First-principles data

Formula & Space group & Case & Method & Remark & Result & expt. \\
\hline
Li$_2$SrGeTe$_4$ & I$\bar{4}$2m & - & r2SCAN+rVV10 & - & magnetic moment 0.0 μB/atom & - \\
PtTe7Se32 & P1 & (-111) surface & r2SCAN+rVV10 & perhaps lowered by a distortion & surface energy σ 0.2 J/m² & - \\
defect chalcopyrite CdGa$_2$Se$_4$ & I$\bar{4}$ & start: r²SCAN & GW (G₀W₀@r2SCAN) & - & computed energy band gap 2.8 eV & band gap 2.32 eV (defect chalcopyrite, direct, unpolarized optical absorption) \\
Pd$_4$Al$_3$Ge & R3 & - & r²SCAN & - & bulk modulus K 161 GPa & - \\
orthorhombic BiVO$_4$ & - & - & DD-r2SCANH with spin-orbit coupling & - & computed energy band gap 3.9 eV & - \\
Na$_2$ZnGaF$_7$ & Imma & - & r²SCAN & - & cell volume per atom 12 Å3/atom & - \\
La$_2$Pt$_3$Ge (102) & Pmm2 & - & r²SCAN & - & surface energy σ 1.0 J/m² & - \\
Y$_7$MoNi$_8$Bi$_8$ (110) & F$\bar{4}$3m & - & r²SCAN & - & surface energy σ 1.0 J/m² & - \\
Ba$_4$ZrAs$_4$ & P$\bar{4}$3n & - & r2SCAN+rVV10 & - & bulk modulus K 41 GPa & - \\
MnP-type PtSi & - & - & r2SCAN+rVV10 & - & G 79 GPa; elastic modulus 209 GPa & - \\
SiF$_4$ & I$\bar{4}$3m & - & CCSD(T) on pairs of molecules (with Hartree-Fock, MP2 and D4 for the rest) & - & crystal lattice energy calculated with CCSD(T) 28.3 kJ/mol & - \\
ThBi & Fm-3m & - & r2SCAN+rVV10 & - & ρ 10.85 g/cm3; E$_{compound}$ − E$_{competing}$ phases 17 meV/atom; cohesion energy 5.19 eV atom⁻¹; N(E$_F$) 0.80 per eV per atom & - \\
CaSbS$_2$Br & C2/m & - & HSE06 & - & computed minimum direct band gap 2.39 eV & - \\
Zr4CN3 & R-3m & (01-18) surface & r²SCAN & on (01−18), with the saddle 0.53 eV below the gas & kinetic barrier to dissociative adsorption of H$_2$O gas with the r2SCAN meta-GGA 0.00 eV & - \\
NbCu$_3$ & Pmmn & - & r²SCAN & - & G 59 GPa; elastic modulus 160 GPa & - \\
Mn$_2$VGe (110) & Fm$\bar{3}$m & - & r²SCAN & on (110), with the saddle 0.26 eV below the gas & kinetic barrier to dissociative adsorption of NH$_3$ gas with the r2SCAN meta-GGA 0.00 eV & - \\